RPBE//r2SCAN+rVV10 gives the reaction C4H10O3P* + H2O → BuPO3H2 + OH* at a full inhibitor layer of butylphosphonic acid (bound by BuPO3H2 → PC4H10O3* + ½ H2; 5.6 per nm²) on clean TiN(100) (in-plane cell area 1.78 nm²) (remark: r2SCAN+rVV10 missed its lab check on layers' densities and losses; a higher saddle may lie on the way) an apparent barrier (transition state vs. separated reactants) of 2.35 eV. rev-vdW-DF2//r2SCAN+rVV10 predicts that HfCl4 adsorbed on a full inhibitor layer of pinacolborane (bound by HBpin + H* → BC6H12O2* + H2; 3.3 per nm²) on non-crystalline HfO<sub>2</sub> with 6.7 surface OH groups per square nanometer (in-plane cell area 1.19 nm²) (remark: not checked against measurements; one patch of a glass that a learned potential made) has an energy change on adsorption of the intact molecule (negative if bound) of -0.39 eV. transition-state theory on ωB97M-V//r2SCAN+rVV10 gives bis(N,N'-diisopropylacetamidinato)cobalt adsorbed on a full inhibitor layer of (dimethylamino)trimethylsilane (bound by SiMe3(NMe2) + H* → SiC3H9* + C2H7N; 2.8 per nm²) on non-crystalline SiO<sub>2</sub> with 4.1 surface OH groups per square nanometer (10 Pa gas pressure, 1.45 nm² cell) (remark: not checked against measurements; one patch of a glass that a learned potential made; the slab has a lower form; with estimated vibrations) a log10 of the equilibrium fractional coverage of the molecular (non-dissociated) precursor state at 250 °C, ignoring its reactions of -7.7.